Computed values

formula; system; theory; remark; electronic dielectric constant in the basal plane; out-of-plane optical dielectric constant (parallel to c)
wurtzite GaN with B on 8.33% of the cation sites; (0001) film at -2% biaxial strain, one quasi-random Ga44B4N48 cell; LDA; the same calculation in r2SCAN+rVV10 missed its lab check; 5.48; 5.86